| formula | space group | functional | density of states within about 0.2 eV of the Fermi energy [states/eV per atom] | avg. Fermi velocity vF [10⁵ m/s] |
|---|---|---|---|---|
| WSi2 | Fm-3m | rSCAN | 0.776 | 4.828 |